Calculated properties

Task: estimate the PET-OMat-S (machine-learned potential) result for WMo$_{2}$C$_{3}$ (P-6m2) (remark: without LO-TO splitting).
Answer: highest zone-center phonon frequency 711 cm-1